First-principles data

Crystal  Symmetry  Case  Theory  Remark  Result
CuAu-type NiPt  -  Pt-site Cd (Cd_Pt), dopant: Cd, 6.25%  vdW-DF-cx  -  density of states N(E) averaged over approximately E_F ± 0.4 eV 1.542 states/eV per atom
Zr2WGe2  P4/mbm, tetragonal  -  DFT-HSE06  -  density of states N(E) averaged over approximately E_F ± 0.4 eV 0.263 states/eV per atom
Ta2WMoSe8  P-6m2  neutral Ta vacancy, 36-atom cell  r2SCAN+rVV10  -  mean radial displacement of the defect's first coordination shell (positive outward) -0.045 Å; maximum host-atom displacement Δr_max 0.052 Å
Ta2Pd  Fmmm, orthorhombic  (110) face, 13.8 Å thick layer  rev-vdW-DF2  doubtful: it includes the strain energy of another functional's geometry  specific surface energy 2.71 J m⁻²
La3BiSe2  P-3m1  -  DFT-HSE06  doubtful: it includes the strain energy of another functional's geometry  formation energy from the elements -1.89 eV per atom
HfTiNbSi6  Cm, monoclinic  neutral Si vacancy (V_Si) (next to 1 Nb, 5 Si and 4 Ti), calculated in a cell of 36 atoms  DFT-r2SCAN  -  mean radial displacement of the defect's first coordination shell (positive outward) 0.010 Å; maximum host-atom displacement Δr_max 0.099 Å
Sb3AsS6  -  S-site Te (Te_S) (site 4 of 6) in a sheet, 1/18 substitution  DFT-r2SCAN  doubtful: it relaxed to a cell whose proportions differ from the given one's by over 8%  EA 4.16 eV
ScRuGa5  P4/mmm, tetragonal  Sc-site Hf (Hf_Sc), 1/4 substitution  DFT-HSE06  -  substitution energy 0.45 eV